Simulation summary

| crystal | space group | theory | magnetization M [μ_B/atom] |
|---|---|---|---|
| Y5SbSe4 | Immm | DFT-r2SCAN | 0.0 |